Within r2SCAN, Ca9Pd in Pnma is found to have a formation energy from the elements of -0.17 eV atom⁻¹.